G-phase Hf6Ni16Si7: theory against experiment

Lattice constant a
- calculated, DFT (PBE): 11.4 Å
- lab: 11.39 Å (Th6Mn23 type (G phase))